Simulation summary

Q: What does GGA-PBEsol give for rhombohedral Sc6InN7 (space group No. 166)?
A: The computed lowest direct bandgap is 1.077 eV.